{"compound": "Ga9Ru5Sr2", "space_group": "#139", "method": "r²SCAN", "ωp [eV]": 2.11, "RMS Fermi velocity [×10⁵ m/s]": 2.60, "ρ·λ [×10⁻¹⁶ Ω m²]": 31.3, "minimum plasma frequency [eV]": 2.00, "largest principal plasma frequency [eV]": 2.17, "product of bulk resistivity and mean free path (ρ0λ) along the optimal axis [×10⁻¹⁶ Ω m²]": 30.3}
{"compound": "AsGaMg2", "space_group": "#166", "method": "r²SCAN", "ωp [eV]": 3.40, "RMS Fermi velocity [×10⁵ m/s]": 6.16, "ρ·λ [×10⁻¹⁶ Ω m²]": 28.2, "minimum plasma frequency [eV]": 1.68, "largest principal plasma frequency [eV]": 4.00, "product of bulk resistivity and mean free path (ρ0λ) along the optimal axis [×10⁻¹⁶ Ω m²]": 21.2}
{"compound": "AlFe3Y2", "space_group": "#194", "method": "r²SCAN", "ωp [eV]": 2.05, "RMS Fermi velocity [×10⁵ m/s]": 2.05, "ρ·λ [×10⁻¹⁶ Ω m²]": 26.6, "minimum plasma frequency [eV]": 2.04, "largest principal plasma frequency [eV]": 2.06, "product of bulk resistivity and mean free path (ρ0λ) along the optimal axis [×10⁻¹⁶ Ω m²]": 23.7}
{"compound": "AlCaLiSi2", "space_group": "#119", "method": "r²SCAN", "ωp [eV]": 2.97, "RMS Fermi velocity [×10⁵ m/s]": 5.04, "ρ·λ [×10⁻¹⁶ Ω m²]": 30.6, "minimum plasma frequency [eV]": 2.94, "largest principal plasma frequency [eV]": 3.04, "product of bulk resistivity and mean free path (ρ0λ) along the optimal axis [×10⁻¹⁶ Ω m²]": 30.0}